Formula  Symmetry  Theory  Volumetric mass density [g cm⁻³]  Formation energy ΔEcp relative to the most competing phases [meV/atom]  Cohesive energy Ec [eV per atom]  Electronic density of states at the Fermi level N(EF) [per eV per atom]
Ti3Nb2Sb  P3c1  r²SCAN  6.99  6  5.20  0.94